Simulation summary

HoS(100) (Fm-3m)/TaO2(110) (P42/mnm) interface
functional: r²SCAN+rVV10
shortest distance across the interface: 2.14 Å
Φ(HoS) − Φ(TaO2): -1.11 eV

amorphous SiO2/HfO2 gate stack with 75% Ba–25% Pb oxide dipole layer
functional: r2SCAN
remark: a learned potential made the glass
Vth change: -1.37 V
increase in stack thickness: 3.13 Å
E_form per cation w.r.t. crystalline oxide: -1.18 eV

RuAl(100) (Pm-3m)/GaP(100) (F-43m) interface, lattice match 2
functional: r²SCAN+rVV10 with HSE06 band edges
remark: this method failed a lab check: a barrier's change between two metals on one substrate
electron Schottky barrier: 1.08 eV
hole Schottky barrier: 1.13 eV

AuZn(110) (Pm-3m)/Nb(110) (Im-3m) interface
functional: r²SCAN+rVV10
ideal work of separation (W_sep): 3.71 J m⁻²
shortest distance across the interface: 2.71 Å
Φ(AuZn) − Φ(Nb): 0.254 eV

SrCuScTe3 [Cmcm, orthorhombic]
functional: TASK
computed difference between the minimum direct gap and the fundamental gap with the TASK functional: 0.21 eV

YH2(111) (Fm-3m)/W2C(101) (Pbcn) interface
functional: r²SCAN+rVV10
ideal work of separation (W_sep): 2.92 J m⁻²
shortest distance across the interface: 1.82 Å
Φ(YH2) − Φ(W2C): -1.43 eV

Ti(10-10) (P63/mmc)/BeSiN2(010) (Pna21) interface, lattice match 3
functional: r²SCAN+rVV10 with HSE06 band edges
remark: this method failed a lab check: a barrier's change between two metals on one substrate
electron Schottky barrier: 2.77 eV
hole Schottky barrier: 3.73 eV

monolayer GaS on Re(0001)
functional: r²SCAN+rVV10 with HSE06 band edges
remark: this method failed a lab check: a barrier's change between two contacts, against spectra
electron Schottky barrier: 0.755 eV
hole Schottky barrier: 2.52 eV